GW (G0W0 from PBEsol) gives CaAl2Si2-type As₂BaMg₂ a calculated smallest direct gap of 2.235 eV.
HSE06 predicts that half-Heusler NiSbY has a calculated smallest direct gap of 1.641 eV.